Calculated properties

compound & symmetry & functional & electronic density of states near the Fermi level (within about 0.4 eV) [states/eV per atom] & Voigt–Reuss–Hill shear modulus [GPa] & Young's modulus (Voigt–Reuss–Hill average) [GPa] & elastic modulus C$_{11}$ [GPa] & elastic modulus C$_{12}$ [GPa] & elastic modulus C$_{13}$ [GPa] \\
\hline
rhombohedral AgTlO$_2$ & R$\bar{3}$m & HSE06 & 0.079 & 22.01 & 61.81 & 136.7 & 76.89 & 78.82 \\